{"formula": "AgScGeO4", "sg": "I-4", "case": "on the lattice of AgAlGeO4", "xc": "DD-RSH-CAM", "calculated energy gap [eV]": 5.2}